NbNiAs (Pnma), (001) surface, 14.4 Å film by PBEsol → density of states within about 0.2 eV of the Fermi level 0.559 states/eV per atom
Si₂Ta₂Zr (P4/mbm), (101) face, 9.3 Å thick film by PBEsol → density of states within about 0.2 eV of the Fermi level 0.631 states/eV per atom